transition-state theory on optB88-vdW//r2SCAN+rVV10 (no better than guessing on published processes) gives the initial uptake of SiH4 with no inhibitor on Si(110), with one H on each top Si atom versus amorphous SiO2 with 4.1 OH per nm² (precursor at 10 Pa) (remark: r2SCAN+rVV10 missed its lab check on sticking probabilities; first steps on ideal surfaces, not a film's selectivity; one patch of a glass that a learned potential made; the slab has a lower form; this approach missed its lab check on selectivity; uptake on H-terminated Si(110) may be too low) a log10 of the uptake rate on H-terminated Si(110) over that on SiO2 (400 °C) of -8.7, a log10 of the uptake rate on H-terminated Si(110) over that on SiO2 (500 °C) of -7.3 and a log10 of the uptake rate on H-terminated Si(110) over that on SiO2 (600 °C) of -6.3.